First-principles data

the reaction CHCHCHCHC* → CHCHCH* + CHC* on Al/Ir-terminated IrAl(110) | harmonic transition-state theory on optB88-vdW//rev-vdW-DF2 (remark: the same calculation in rev-vdW-DF2 missed its lab check on barriers) | log10 of the forward rate constant in s⁻¹ (200 °C) 4.3 | log10 of the forward rate constant in s⁻¹ (300 °C) 6.1 | log10 of the forward rate constant in s⁻¹ (400 °C) 7.3 | log10 of the backward rate constant in s⁻¹ (300 °C, per site at unit coverages) 3.9
AlH<sub>3</sub>Br* + ScBr<sub>2</sub>* → AlH<sub>2</sub>Br* + ScHBr<sub>2</sub>* on Al<sub>3</sub>Sc(111) (Al/Sc termination) | harmonic transition-state theory on rev-vdW-DF2 (remark: this method missed its lab check on barriers; a lower minimum lies just before the saddle; further bonds break past the saddle) | log10 of the forward rate constant in s⁻¹ (200 °C, per site at unit coverages) 13.0 | log10 of the forward rate constant in s⁻¹ (300 °C, per site at unit coverages) 13.1 | log10 of the forward rate constant in s⁻¹ (400 °C, per site at unit coverages) 13.1
the reaction CH3CHCH2* → CH3CHCH* + H* on Si-terminated C49-TiSi2(021) (axes a < c < b) | harmonic transition-state theory on optB88-vdW//rev-vdW-DF2 (remark: the same calculation in rev-vdW-DF2 missed its lab check on barriers; the barrier may be too low, as DFT didn't follow the whole path) | log10 of the forward rate constant in s⁻¹ (200 °C) 4.7 | log10 of the forward rate constant in s⁻¹ (300 °C) 6.1 | log10 of the forward rate constant in s⁻¹ (400 °C) 7.1 | log10 of the backward rate constant in s⁻¹ (300 °C, per site at unit coverages) 3.2 | log10 of the reaction probability per collision from the gas (300 °C) -2.5
the reaction RhF6* + SiCl3* → RhF5* + SiCl3F* on Si-terminated MnP-type RhSi(011) (axes b < a < c) | harmonic transition-state theory on rev-vdW-DF2 (remark: this method missed its lab check on barriers; no saddle, as the path falls straight to the products; further bonds break past the saddle) | log10 of the forward rate constant in s⁻¹ (200 °C, per site at unit coverages) 3.0 | log10 of the forward rate constant in s⁻¹ (300 °C, per site at unit coverages) 4.5 | log10 of the forward rate constant in s⁻¹ (400 °C, per site at unit coverages) 5.6 | log10 of the backward rate constant in s⁻¹ (300 °C, per site at unit coverages) -9.6
CNCNC* dissociation into CNC* and CN* on Ni(111) | harmonic transition-state theory on r2SCAN+rVV10//rev-vdW-DF2 (remark: the same calculation in rev-vdW-DF2 missed its lab check on barriers) | log10 of the forward rate constant in s⁻¹ (200 °C) 6.9 | log10 of the forward rate constant in s⁻¹ (300 °C) 8.1 | log10 of the forward rate constant in s⁻¹ (400 °C) 8.9 | log10 of the backward rate constant in s⁻¹ (300 °C, per site at unit coverages) 4.9
dissociation of adsorbed CH<sub>2</sub>CHCHCH<sub>2</sub>O into adsorbed CH<sub>2</sub>CHCHCH<sub>2</sub> and O on Ru(0001) | harmonic transition-state theory on RPBE//rev-vdW-DF2 | log10 of the forward rate constant in s⁻¹ (200 °C) 6.6 | log10 of the forward rate constant in s⁻¹ (300 °C) 7.8 | log10 of the forward rate constant in s⁻¹ (400 °C) 8.7 | log10 of the backward rate constant in s⁻¹ (300 °C, per site at unit coverages) -0.7
reaction Mo(CH2CHCH2)Cp(CO)2* + O* → Mo(cyclo[CCHCHCHCH])(CH2CHCH2)(CO)2* + OH* on Mo(111) | harmonic transition-state theory on RPBE//rev-vdW-DF2 (remark: a lower minimum lies just before the saddle) | log10 of the forward rate constant in s⁻¹ (200 °C, per site at unit coverages) 11.8 | log10 of the forward rate constant in s⁻¹ (300 °C, per site at unit coverages) 12.0 | log10 of the forward rate constant in s⁻¹ (400 °C, per site at unit coverages) 12.2
dissociation of cyclo[C(CCO)CCHCHCH]* into cyclo[C(C)CCHCHCH]* and CO* on Rh(211) | harmonic transition-state theory on RPBE//rev-vdW-DF2 | log10 of the forward rate constant in s⁻¹ (200 °C) 9.5 | log10 of the forward rate constant in s⁻¹ (300 °C) 10.1 | log10 of the forward rate constant in s⁻¹ (400 °C) 10.6 | log10 of the backward rate constant in s⁻¹ (300 °C, per site at unit coverages) 1.6
the reaction SiClI* → SiI* + Cl* on Ni-terminated δ-Ni2Si(100) (axes b < a < c) | harmonic transition-state theory on optB88-vdW//rev-vdW-DF2 (remark: the same calculation in rev-vdW-DF2 missed its lab check on barriers; an adsorbate has partly split) | log10 of the forward rate constant in s⁻¹ (200 °C) 4.9 | log10 of the forward rate constant in s⁻¹ (300 °C) 6.2 | log10 of the forward rate constant in s⁻¹ (400 °C) 7.1
AlH(CH<sub>3</sub>)<sub>2</sub>F* + RhF<sub>5</sub>* → Al(CH<sub>3</sub>)<sub>2</sub>F* + RhHF<sub>5</sub>* on RhAl(110) (Al/Rh termination) | harmonic transition-state theory on RPBE//rev-vdW-DF2 (remark: a pose with a barely broken bond is lower; only an estimate, as no saddle converged; further bonds break past the saddle) | log10 of the forward rate constant in s⁻¹ (200 °C, per site at unit coverages) -7.0 | log10 of the forward rate constant in s⁻¹ (300 °C, per site at unit coverages) -4.0 | log10 of the forward rate constant in s⁻¹ (400 °C, per site at unit coverages) -1.8
surface reaction HCl_ads + O_ads → OH_ads + Cl_ads on W(110) | harmonic transition-state theory on rev-vdW-DF2 (remark: this method missed its lab check on barriers; no saddle, as the path falls straight to the products) | log10 of the forward rate constant in s⁻¹ (200 °C, per site at unit coverages) 13.0 | log10 of the forward rate constant in s⁻¹ (300 °C, per site at unit coverages) 12.9 | log10 of the forward rate constant in s⁻¹ (400 °C, per site at unit coverages) 12.6 | log10 of the backward rate constant in s⁻¹ (300 °C, per site at unit coverages) 5.6
Cl atom transfer from adsorbed SiHCl<sub>2</sub> to the Si-terminated NbSi<sub>2</sub>(10-12) surface, leaving SiHCl* | harmonic transition-state theory on r2SCAN+rVV10//rev-vdW-DF2 (remark: the same calculation in rev-vdW-DF2 missed its lab check on barriers) | log10 of the forward rate constant in s⁻¹ (200 °C) 10.6 | log10 of the forward rate constant in s⁻¹ (300 °C) 10.9 | log10 of the forward rate constant in s⁻¹ (400 °C) 11.1 | log10 of the backward rate constant in s⁻¹ (300 °C, per site at unit coverages) 4.9